First-principles data

Q: What does DFT-r2SCAN give for CdCl2-type MnCl2 (at the lattice parameters of CdCl2)?
A: The net magnetization is 1.67 μB/atom.

Task: estimate the DFT-PBE result for Sn8AuPd (C222, #21).
Answer: unit-cell edge length a 6.577 Å, b 11.69 Å, lattice constant c 6.614 Å, volumetric mass density 8.180 g/cc, mean nearest-neighbor separation 2.837 Å and shortest bond length from Au to its first coordination sphere 2.901 Å

Task: estimate the DFT-r2SCAN result for ZrHfPb2O6 (I4mm, #107) (-1% (110) biaxial strain).
Answer: unit-cell edge length a 5.825 Å, lattice constant c 8.367 Å, volumetric mass density 9.127 g/cc, mean nearest-neighbor separation 2.130 Å, shortest bond length from Hf to its first coordination sphere 1.972 Å and largest Hf–ligand distance in the first coordination shell 2.189 Å

Q: What does DFT-PBEsol give for Rh6ScC2S2 (Pm, #6)?
A: The E_form is -0.20 eV/atom.

Q: What does DFT-PBEsol give for Ag2Au3 (P4/mmm, #123) (at the lattice parameters of Li3Ag2)?
A: The electronic density of states near the Fermi level (within about 0.2 eV) is 0.248 states/eV per atom.

Q: What does DFT-PBEsol give for AlScO3 (R32, #155) (+1.5% biaxial (11-20) strain at constant perpendicular cell length)?
A: The elastic strain energy is 6.206 meV atom⁻¹ and the mean biaxial stress (tension positive) is 6.653 GPa.

Q: What does DFT-PBE give for NiZnSe2 (R-3m) (-1.6% biaxial strain in the (0001) plane) (remark: without LO-TO splitting)?
A: The highest-frequency Γ mode without LO–TO splitting is 205 cm-1.

Task: estimate the vdW-DF-cx result for CdCl2-type CoCl2 (R-3m) (+0.8% uniaxial strain along [11-20]).
Answer: largest on-site spin moment 2.453 μ_B, elastic strain energy -0.048 meV atom⁻¹ and axial stress under uniaxial loading (tensile positive) -0.051 GPa
In the lab, unstrained CoCl2 (rhombohedral, R-3m) shows an ordered moment of 3.1 μB (for Co, neutron diffraction).

Q: What does MACE-MPA-0 (machine-learned potential) give for TiHf2N3 (I4/mmm, #139)?
A: The E_form is -1.80 eV/atom.

Task: estimate the PET-MAD-S 1.6 (machine-learned potential) result for NbSnS2Se2 (Cm) (remark: doubtful: it includes the strain energy of another functional's geometry).
Answer: E_form -0.58 eV/atom

Q: What does DFT (LDA) give for RuWC (R3m, #160)?
A: The electronic density of states near the Fermi level (within about 0.2 eV) is 0.616 states/eV per atom and the Fermi velocity averaged over the Fermi surface is 3.375 10⁵ m/s.

Task: estimate the PBE+D3(BJ) result for MoWNb2Se8 (Pmm2, #25).
Answer: electronic density of states near the Fermi level (within about 0.4 eV) 0.477 states/eV per atom